DFT results

With LDA, we obtain for N1 O1 Ti3 (space group Imm2, no. 44) a net spin moment of 0.00 μB per atom.
Calculations on the (11-21) facet of C1 Hf6 O2 (space group P-31m, no. 162) with r²SCAN yield a WF of 3.68 eV.
With DD-RSH-CAM with spin-orbit coupling, we obtain for CdZn2Te3 (space group Imm2) a computed electronic band gap of 2.13 eV.
Calculations on Bi8 Se7 (space group P-3m1, no. 164) with HSE06 yield a computed electronic band gap of 0.00 eV.
With r²SCAN, we obtain for SrAcZn2 (space group Fm-3m) a ρ of 6.28 g/cc, a formation energy with respect to competing phases of 11 meV atom⁻¹, an atomization energy per atom of 2.30 eV/atom and a total DOS at the Fermi energy of 0.56 per eV per atom.
With G₀W₀@r2SCAN, with spin-orbit coupling where it matters, averaged at 300 K, over all directions, we obtain for Ga2 Mg2 S1 Se4 (space group P-3m1, no. 164) (start: r²SCAN, carriers: electrons) a G0W0 avg. electron mass m* of 0.18 m_e.
With r²SCAN, we obtain for Ta3Si2 (space group P4/mbm) a volume per atom of 15.6 Å3/atom.
With GGA-PBEsol, we obtain for Ag2 Au1 Sr1 (space group I4/mmm, no. 139) a formation energy from the elements of -0.21 eV/atom.
With r²SCAN, we obtain for In3 Nd2 Rh4 (space group C2/m, no. 12) a formation energy from the elements of -0.61 eV/atom.
With HSE06, we obtain for Ag4CdSi2S7 (space group Cc) a computed electronic band gap of 2.37 eV.
With HSE06, we obtain for Rb3Y(BO3)2 (space group P-3m1) a computed electronic band gap of 4.36 eV.
With r²SCAN, we obtain for Ca5 Pd2 (space group C2/c, no. 15) a volume per atom of 30.1 Å3/atom.